Calculated properties

| compound | space group | theory | remark | result |
|---|---|---|---|---|
| monoclinic cesium neodymium tetraphosphate | P21 | r²SCAN | - | high-frequency dielectric constant 2.44; ionic dielectric constant 3.81; refractive index (RI) 1.56; birefringence Δn 0.006; R (below Eg) 0.048; electronic polarizability 22.3 Å³ per formula unit |
| orthorhombic Ag2 S4 Sr1 Ti1 | I222 | r²SCAN | without LO-TO splitting | ω_max(Γ) 407 1/cm |